DFT results

[r2SCAN meta-GGA] hexagonal Ni4Cu7Ga [P63]: crystallographic density Dx = 9.23 g/cc, formation energy ΔEcp relative to the most competing phases = 44 meV per atom, atomisation energy per atom = 4.11 eV/atom, electronic density of states at the Fermi level N(EF) = 0.46 per eV per atom